r2SCAN+rVV10 gives SrCaZnSbAs (Cmc21) (remark: without LO-TO splitting) a highest optical phonon frequency at Γ of 235 cm-1.
DFT-r2SCAN gives BaTb2ZnO5 (Pnma) (remark: without LO-TO splitting) a highest optical phonon frequency at Γ of 601 cm-1.
r2SCAN+U gives ScCrO3 (Pnma) (remark: without LO-TO splitting) a highest optical phonon frequency at Γ of 714 cm-1.
DFT-r2SCAN predicts that Sr2InTaO6 (C2/m) (remark: without LO-TO splitting) has a highest optical phonon frequency at Γ of 823 cm-1.
r2SCAN+U predicts that Mg2MnO4 (Cmmm) (remark: without LO-TO splitting) has a highest optical phonon frequency at Γ of 624 cm-1.
r2SCAN+rVV10 predicts that C2H5Li2NO6S (Pna2_1) (remark: without LO-TO splitting) has a highest optical phonon frequency at Γ of 3392 cm-1.
r2SCAN+rVV10 gives MgSnAsP (Cc) (remark: without LO-TO splitting) a highest optical phonon frequency at Γ of 357 cm-1.
DFT-r2SCAN predicts that Na5AmO6 (C2/m) (remark: without LO-TO splitting) has a highest optical phonon frequency at Γ of 657 cm-1.